We ran r²SCAN+rVV10 on the reaction C4H10O3P* + H2 → BuPO3H2 + H* at a full inhibitor layer of butylphosphonic acid (bound by BuPO3H2 + OH* → PC4H10O3* + H2O; 3.4 per nm²) on amorphous SiO2 with 4.1 OH per nm² (1.45 nm² cell) (remark: this method missed its lab check on layers' densities and losses; one patch of a glass that a learned potential made; the slab has a lower form) and found that its activation barrier relative to the adsorbed state is 1.42 eV, its transition-state level, with the zero of energy at the separated reactants is 1.30 eV, its reaction energy before product desorption, relative to the separated reactants is 0.60 eV, its ΔE<sub>rxn</sub> (separated reactants → separated products) is 1.90 eV and its energy of desorption of the volatile product is 1.31 eV.

We ran rev-vdW-DF2//r²SCAN+rVV10 on the reaction SiH3Cl(g) → SiH3* + Cl* (dissociative adsorption; SiH3 goes to the Si rest atom and Cl to the Si adatom) at an adatom and the nearest rest atom (bare Si and bare Si) on clean Si(111)-2×2 with adatoms (1.54 nm² cell) (remark: r2SCAN+rVV10 missed its lab check on barriers) and found that its activation energy E<sub>a</sub> measured from the adsorbed state is 0.14 eV, its energy of the activated complex with the isolated reactants taken as zero is -0.26 eV, its reverse barrier height is 1.70 eV and its effective activation barrier E<sub>eff</sub> (maximum height of any state above any preceding state) is 0.14 eV.

When the reaction O-MoO2Cl* + H2O → O-MoO2(OH)* + HCl (co-reactant's ligand exchange; following O-H* + MoO2Cl2 → O-MoO2Cl* + HCl; the grafted Mo is bonded to two O of the surface) on monoclinic HfO<sub>2</sub>(-111) ALD starting surface with 2.3 terminal hydroxyls and 2.3 bridging hydroxyls (OH) per nm² (1.31 nm² cell) is calculated with HSE06-D3(BJ)//r²SCAN+rVV10 (remark: r2SCAN+rVV10 missed its lab check on barriers; a higher saddle may lie on the way; the barrier may be largely the molecule's release from another site), the E<sub>a</sub> from the adsorbed state is 1.75 eV, the ΔE‡ measured from the infinitely separated reactants is 0.36 eV and the ΔE‡_rev (adsorbed products) is 0.33 eV.

We ran optB88-vdW//r²SCAN+rVV10 on the reaction SiMe2Cl2 → SiC2H6Cl* + Cl* (SiMe2Cl2 = dichlorodimethylsilane) on a-Si<sub>3</sub>N<sub>4</sub> surface bearing 4.3 NH<sub>2</sub> groups and 4.3 NH groups per nm² (1.16 nm² cell) (remark: r2SCAN+rVV10 missed its lab check on barriers; its edge-sharing tetrahedra may be unusually reactive; one patch of a glass that a learned potential made; the slab has a lower form) and found that its activation barrier relative to the adsorbed state is 0.78 eV and its transition-state level, with the zero of energy at the separated reactants is 0.09 eV.

We ran r²SCAN+rVV10 on the reaction Ru(PhEt)(Et-chd) → Ru(PhEt)* + Et-chd* (Ru(PhEt)(Et-chd) = (1-ethyl-1,4-cyclohexadiene)(ethylbenzene)ruthenium) at a full inhibitor layer of ethanol (bound by EtOH → C2H5O* + ½ H2; 6.7 per nm²) on clean (100) surface of TiN (1.78 nm² cell) (remark: not checked against measurements; a surface atom is drawn up, over an unknown barrier; from a constrained structure, not a true saddle; its electronic state is in doubt) and found that its activation barrier relative to the adsorbed state is 6.34 eV.

When the etch step (*Ge)2(*GeCl)GeCl + H2O(g) → (*Ge)2GeCl(OH) + *GeHCl (H2O breaking the Ge-Ge dimer bond) on Ge(100)(2×1) with two Cl atoms per dimer (one on each Ge) (1.28 nm² cell) is calculated with HSE06-D3(BJ)//r²SCAN+rVV10 (remark: r2SCAN+rVV10 missed its lab check on barriers), the E<sub>a</sub> (from the adsorbed state) is 1.36 eV, the transition-state energy minus the sum of the isolated reactant energies is 1.05 eV, the activation energy of the reverse reaction is 0.35 eV and the effective activation energy E<sub>a</sub>,eff (greatest rise from any state to any later state) is 1.36 eV.

We ran RPBE//r²SCAN+rVV10 on the reaction H* + H* → H2(g) (recombinative desorption) at two top atoms that surface each other across a trough (Si-H and Ge-H) on H-covered Si(110) (1.25 nm² cell) (remark: r2SCAN+rVV10 missed its lab check on barriers) and found that its activation barrier is 1.99 eV and its ΔE‡_rev (adsorbed products) is 0.25 eV.

When the reaction H* + H* → H2(g) (recombinative desorption) at two bonded surface atoms (Ga-H and N-H) on otherwise clean GaN(10-10) surface (1.32 nm² cell) is calculated with rev-vdW-DF2//r²SCAN+rVV10 (remark: r2SCAN+rVV10 missed its lab check on barriers), the activation barrier is 2.39 eV and the ΔE‡_rev (adsorbed products) is 0.75 eV.

We ran RPBE//r²SCAN+rVV10 on the ligand transfer O* + SO2Cl2 → O-SO2Cl* + Cl*, which hands Cl to a top Al atom (originally bonded to 3 O) on amorphous Al<sub>2</sub>O<sub>3</sub> with an unpassivated surface (1.11 nm² cell) (remark: not checked against measurements; a higher saddle may lie on the way; one patch of a glass that a learned potential made) and found that its E<sub>a</sub> from the adsorbed state is 0.32 eV, its relative energy of the transition state, with the separated reactants as zero is 0.51 eV, its E<sub>a</sub>,rev is 2.14 eV and its max_(i<j) (E<sub>j</sub> − E<sub>i</sub>) along the reaction path is 0.51 eV.